La4RhSn (space group P21/m, no. 11)
functional: r²SCAN
calculated E_gap with SO coupling: 0.00 eV

Sc2BiSe (space group R3m, no. 160)
functional: r²SCAN
calculated E_gap with SO coupling: 0.00 eV

MnPdPtGa (space group I-4m2, no. 119)
functional: r²SCAN
calculated E_gap with SO coupling: 0.00 eV

Li3Ca2PtO6 (space group C2/m, no. 12)
functional: r²SCAN
calculated E_gap with SO coupling: 0.07 eV

TlCuTe (space group P-6m2, no. 187)
functional: HSE06
calculated E_gap with SO coupling: 0.00 eV

Ag4Au4Al (space group I4/mmm)
functional: r²SCAN
calculated E_gap with SO coupling: 0.00 eV

W5RuIr4 (space group P4/mmm, no. 123)
functional: r²SCAN
calculated E_gap with SO coupling: 0.00 eV

Co3RuSb12 (space group R-3, no. 148)
functional: r²SCAN
calculated E_gap with SO coupling: 0.00 eV

Mg14CdZnO16 (space group P4/mmm, no. 123)
functional: HSE06
calculated E_gap with SO coupling: 4.55 eV

MoSb2S (space group C2/m)
functional: HSE06
calculated E_gap with SO coupling: 0.00 eV

RbMnUSe3 (space group Cmcm, no. 63)
functional: r²SCAN+rVV10
calculated E_gap with SO coupling: 0.00 eV

Ba5Au2N2 (space group C2/m, no. 12)
functional: r²SCAN+rVV10
calculated E_gap with SO coupling: 0.00 eV

Sc3HfAu4 (space group R-3m, no. 166)
functional: r²SCAN
calculated E_gap with SO coupling: 0.00 eV

Mg2Ir5GaSi2 (space group P4/mbm)
functional: r²SCAN
calculated E_gap with SO coupling: 0.00 eV

ThGa (space group Pnma, no. 62)
functional: r²SCAN
calculated E_gap with SO coupling: 0.00 eV

Cr2Rh3Pt4 (space group C2/m, no. 12)
functional: r²SCAN
calculated E_gap with SO coupling: 0.00 eV

Y6ZnTe3S2 (space group C2/m, no. 12)
functional: r²SCAN+rVV10
calculated E_gap with SO coupling: 0.00 eV

Ca2Rh4SbAs3 (space group P-4m2, no. 115)
functional: r²SCAN
calculated E_gap with SO coupling: 0.00 eV

Ba3BiSc2O9 (space group P-3m1)
functional: r²SCAN
calculated E_gap with SO coupling: 0.00 eV

Ti2BiAs (space group P63/mmc)
functional: r²SCAN
calculated E_gap with SO coupling: 0.00 eV

Y4AsTe3 (space group I4/mmm, no. 139)
functional: r²SCAN+rVV10
calculated E_gap with SO coupling: 0.00 eV

HfTi4Nb (space group P21/m, no. 11)
functional: r²SCAN
calculated E_gap with SO coupling: 0.00 eV

La2CoPt3Si4 (space group P-4m2, no. 115)
functional: r²SCAN
calculated E_gap with SO coupling: 0.00 eV

ScIrH3 (space group Cmcm, no. 63)
functional: HSE06
calculated E_gap with SO coupling: 0.00 eV